beta-Si3N4, complex formed by H at an interstitial site and P substituting for Si (H_i–P_Si)
functional: HSE
remark: some electrons of P_Si–H_i(-4) may be the host's own; P_Si–H_i(-4) may not be converged
μ_spin(q = -4): 0 μ_B

Ca3SiO(011) surface (space group Imma), terminated by a half-occupied layer of O over 2 Ca, from the bulk band edges
functional: r²SCAN
ionization potential: 3.15 eV

InAsSe3 (space group Cmc21), As vacancy
functional: r2SCAN+rVV10 with HSE06 band edges
remark: further charges may be stable
ε(+1/-3) − Ev: 0.47 eV
Ec − ε(+1/-3): 0.76 eV

Pt3Ge(11-1) surface (space group C2/m), terminated by Pt over PtGe
functional: r²SCAN
azimuthally averaged tensile surface stress: 5.0 N/m

HgP2 (space group P43212), Se on P's site, site 8b at 0.02 0.02 0.63, in the growth that favours it most
functional: r2SCAN with HSE06 band edges
defect formation energy of the +1 charge state for EF at the valence band edge: -0.03 eV
defect formation energy of the 0 charge state for EF at the valence band edge: 1.49 eV
defect formation energy of the -1 charge state for EF at the valence band edge: 2.69 eV

La4Si2O7S3 (space group I41/amd), S monovacancy (V_S), 4a site at (0, 0.75, 0.12)
functional: r2SCAN with HSE06 band edges
remark: further charges may be stable
emission FWHM at room temperature for hole capture in charge state +1: 0.50 eV

IrTeSe (space group P3m1)
functional: r2SCAN+rVV10
E_exf: 45.0 meV/Å^2
per-atom exfoliation energy: 189 meV per atom
monolayer DOS at EF: 0.67 per eV per atom
electrostatic potential step across the monolayer: 0.24 eV
monolayer thickness excluding van der Waals radii: 2.82 angstrom

double perovskite TaInSr2O6, Sn substituting for In (Sn_In), in the growth regime where the defect forms most readily
functional: r2SCAN with HSE06 band edges
remark: further charges may be stable
defect formation enthalpy with the Fermi energy at midgap: -0.55 eV